Calculated properties

* Si(111) surface with each topmost Si atom bonded to one H atom, etch step (*Si)GeF3 + H2O(g) → *SiH + GeF3(OH)(g) (H2O breaking the last Ge-Si back bond), lateral cell size: 1.15 nm²: RPBE//r²SCAN+rVV10 (remark: not checked against measurements) reactant adsorption energy (negative if bound) 0.11 eV, E_rxn (non-interacting products minus non-interacting reactants) 0.32 eV, E(adsorbed products) − E(separated reactants) 0.41 eV, energy required to desorb the volatile reaction product -0.09 eV